Computed values

rev-vdW-DF2 predicts that the reaction Si3H8* + Cl* → SiH3SiH2SiH2* + HCl* on Si-terminated Mo3Si(110) precovered with 8.9 Cl per nm² (1.35 nm² cell) (remark: this method missed its lab check on clean surfaces' barriers; the barrier may be too high, as the path starts above the reactants' lowest state; the layer rearranges into a higher form than its reference, and a lower one may exist; it binds differently on the clean surface) has a transition-state energy relative to that on the clean surface, both referenced to the gas phase of 5.12 eV. optB88-vdW//rev-vdW-DF2 predicts that the reaction Ir(CH2CHCHCH2)(Cp)* → Ir(CH2CHCHCH2)* + (Cp)* on Ir(211) precovered with 5.5 H per nm² (1.82 nm² cell) (remark: the same calculation in rev-vdW-DF2 missed its lab check on clean surfaces' barriers; the barrier may be far too high, as the path may not begin at the reactant's lowest pose; the clean surface was searched harder than the layer; DFT didn't follow the whole path; the clean surface's value is doubtful; it binds differently on the clean surface) has a transition-state energy relative to that on the clean surface, both referenced to the gas phase of 2.54 eV. RPBE//rev-vdW-DF2 predicts that the reaction CHC* → CH* + C* on Ru/Si-terminated CsCl-type RuSi(110) precovered with 14.4 Si per nm² (0.97 nm² cell) (remark: the surface itself rearranges) has a transition-state energy relative to that on the clean surface, both referenced to the gas phase of -0.09 eV. optB88-vdW//rev-vdW-DF2 predicts that the elementary step Rh(CH$_{2}$CHCH$_{2}$)$_{3}$* → Rh(CH$_{2}$CHCH$_{2}$)$_{2}$* + CH$_{2}$CHCH$_{2}$* over Rh(211) in the presence of 7.3 preadsorbed CO species per nm² (1.78 nm² cell) (remark: the same calculation in rev-vdW-DF2 missed its lab check on clean surfaces' barriers; it binds differently on the clean surface; the clean surface's value is doubtful) has a transition-state energy relative to that on the clean surface, both referenced to the gas phase of 1.49 eV.